We ran PBEsol on the manganese impurity atom on the (111) facet of Cu (space group #225) (unreconstructed, with the B step (close-packed, with a triangular microfacet), on the vicinal (332) surface with terraces 11.7 Å wide, one Mn per 7.6 Å of step, with Mn as an adatom on the terrace, in an hcp hollow) and found that its perpendicular distance d_⊥ above the bulk-terminated terrace is 1.85 Å and its d_min(Mn-Cu) is 2.40 Å.

We ran PBEsol on the cadmium impurity atom on the (111) facet of Ni (space group #225) (unreconstructed, with the A step (close-packed, with a square microfacet), on the vicinal (557) surface with terraces 12.0 Å wide, one Cd per 7.3 Å of step, with Cd as an adatom on the terrace, in an fcc hollow) and found that its perpendicular distance d_⊥ above the bulk-terminated terrace is 2.12 Å and its d_min(Cd-Ni) is 2.58 Å.

When the gold impurity atom on the (0001) facet of Ru (space group #194) (unreconstructed, with the A step (close-packed, with a square microfacet), on the vicinal (01-19) surface with terraces 10.5 Å wide on average, between A and B steps in turn, one Au per 8.1 Å of step, with Au as an adatom on the terrace, in an fcc hollow) is calculated with PBEsol, the perpendicular distance d_⊥ above the bulk-terminated terrace is 2.11 Å and the d_min(Au-Ru) is 2.67 Å.

When the tin impurity atom on the (110) facet of Mo (space group #229) (unreconstructed, with the step along [1-11], on the vicinal (5 4 -1) surface with terraces 11.5 Å wide, one Sn per 8.1 Å of step, with Sn in place of a top-layer Mo atom in the terrace's middle) is calculated with PBEsol, the perpendicular distance d_⊥ above the bulk-terminated terrace is 0.48 Å and the d_min(Sn-Mo) is 2.83 Å.